First-principles data

With DFT-PBE, we obtain for a 2D sheet of nickel bromide (uniaxial strain of -1% in the sheet plane, transverse to the shortest primitive vector) a CBM depth below vacuum of 4.94 eV.
Calculations on a 2D sheet of SnGeO2 (uniaxially strained by +1.2% along a shortest lattice vector) with DFT-PBE yield a CBM depth below vacuum of 2.50 eV.